Simulation summary

monoclinic hafnium oxide (P21/c), defect pair of Hf-site Sr and an O vacancy defect (Sr_Hf–Vac_O), lowest formation energy configuration for each q
functional: HSE
remark: the supercell may bias an open shell's anisotropy; not checked against measurements
CTL (0/-1) referenced to the valence band edge, cell volume changed hydrostatically by -1.5%: 4.367 eV
CTL (0/-1) referenced to the valence band edge, cell volume changed hydrostatically by +1.5%: 4.374 eV
CTL (0/-1) referenced to the valence band edge, -2% in-plane biaxial strain on (001): 4.476 eV
CTL (0/-1) referenced to the valence band edge, +2% in-plane biaxial strain on (001): 4.327 eV
(0/-1) charge transition level above the VBM at -1% strain under uniaxial stress along [100]: 4.401 eV
(0/-1) charge transition level above the VBM at +1% strain under uniaxial stress along [100]: 4.329 eV

interstitial O near the a-HfO2/a-In3GaZn2O8 interface, 5.4 Å deep in the amorphous In3GaZn2O8 measured from interface #2, number of bonds: 2 to O for charge +2 e, 2 to In and 1 to Zn for charge -2 e
functional: HSE
remark: one site in one model; the glass itself may hold the carrier; its depth differs with its charge; this method missed its lab check
(+2/0) charge transition level above the VBM of amorphous In3GaZn2O8: 0.80 eV
(+2/0) charge transition level below the CBM of amorphous In3GaZn2O8: 1.47 eV
(+2/0) charge transition level above the VBM of amorphous HfO2: 0.98 eV
(+2/0) charge transition level below the CBM of amorphous HfO2: 4.58 eV

reaction WO2Cl2(g) + 3/8 (CH3)2NNH2(g) → W(s) + 3/4 CO2(g) + 3/8 N2(g) + 2 HCl(g) + 1/2 H2O(g)
functional: ωB97M(2) with measured sublimation enthalpies
remark: the same calculation in ωB97M-V missed its lab check
change in enthalpy on reaction, ΔH, at 298 K: 1.19 eV

AlAs (F-43m), Fe on Al's site at the Al core of the 30° Shockley partial, Burgers vector 1/6⟨112⟩, line along ⟨110⟩, glide plane (111), core structure: glide set, with its core atoms paired along the line, one defect per 16.1 Å of line
functional: r²SCAN
remark: not checked against measurements; includes the potential of a charged line, which depends on the cell
+1/0 charge-state transition energy at the dislocation core, referenced to the bulk valence band edge: 0.99 eV

tetragonal HfSiO4 (hafnium silicate) (I41/amd), Hf-site Ti (Ti_Hf), M_tot = 1 μ_B at q = -1, M_tot = 2 μ_B at q = -2
functional: HSE
(-1/-2) thermodynamic transition level above the valence band edge: 6.37 eV
(-1/-2) thermodynamic transition level below the conduction band edge: 0.87 eV

wurtzite Al0.67Sc0.33N(0001) thin-film capacitor with its top and bottom Mo(110) electrodes shorted together, 8 cation planes thick, ordered alloy with zigzag chains of the rarer cation, bcc Mo strained to fit the film, abrupt single-domain model, with 1/3 N removed and 1/3 O added for each outermost cation at its top interface, polarized toward the top interface, at the interface that the polarization points away from
functional: r2SCAN+rVV10
remark: not checked against measurements
out-of-plane separation Δz between the film's outermost cations and the electrode's terminating plane: 2.55 Å
vertical buckling in the electrode's terminating layer at the interface: 0.28 Å
net Bader charge on the half of the electrode adjacent to the interface: 3.26 e/nm²
average Bader charge of the film's outermost N atoms: -2.02 e
max. height of film N above the film's terminating cation layer: 0.86 Å

silicon and cerium co-doped ZrO2, antipolar orthorhombic phase (Pbca), at 6.25% and 6.25% of cation sites, respectively, 0 GPa, Zr28Si2Ce2O64 quasirandom supercell, single configuration
functional: HSE06 on r2SCAN+rVV10 geometries
remark: not checked against measurements
total energy relative to the ferroelectric orthorhombic phase (Pca21): 9.8 meV per formula unit

GaAlAs2 (P-4m2) with a substitutional Te concentration of 3.4×10²⁰/cm³ (1.56% of As lattice sites), periodically doped ordered alloy, neutral impurities, r2SCAN cell parameters from before doping, excluding SOC
functional: LAK on r2SCAN geometries
remark: not checked against measurements
penetration of the Fermi level into the rigid conduction band of the undoped host filled with as many electrons: 0.314 eV
rigid-band density of states at the Fermi level of the undoped host at the same electron concentration: 3.6e+21 per eV per cm³